DFT results

## amorphous Si3N4 with NH2 and NH surface densities of 4.3 and 4.3 nm⁻², etch step (*N)SiF3 + HCl(g) → *NH + SiClF3(g) (HCl breaking the last Si-N back bond; once the site has reacted with 2 HF), initial d(Si-F) = 1.57, 1.58, 1.59 Å and d(Si-N) = 1.68 Å at the reacting Si, 1.68 Å bond broken, cell area 1.16 nm²
HSE06-D3(BJ)//r2SCAN+rVV10 results
remark: its edge-sharing tetrahedra may be unusually reactive; one patch of a glass that a learned potential made; one site of one small amorphous model; the reference surface relaxed to a lower form; the surface is metastable, as it has a lower form
calculated E_LUMO − E_HOMO of the reacted thin slab (surface states counted, any gas product removed): 4.36 eV
highest occupied eigenvalue of the reacted slab, referenced to the vacuum level, with no gas-phase products present: -5.18 eV
position of the slab's lowest empty electronic level after the step and loss of any gaseous product (vacuum level set to zero): -0.82 eV

## F-Si(100) surface (2×1, 1 F on each dimer atom), etch step (*Si)SnF3 → *SiF + SnF2(g) (SnF2 leaving; once the site has reacted with 2 F2; Sn in place of the reacting Si atom), 1.18 nm² surface cell
HSE06-D3(BJ)//r2SCAN+rVV10 results
remark: its k-points omit Γ, so the gap may be too wide
calculated energy gap Eg of the thin slab with its surface states prior to the reaction: 2.09 eV
slab valence band maximum (VBM) including surface states, relative to vacuum, before reaction: -7.54 eV
E_LUMO (slab, before reaction, vs. vacuum): -5.46 eV